LDA run on Cs2CdPbF6 [Fm-3m], 1 + 1 superlattice finished: electron band mass = 0.64 mₑ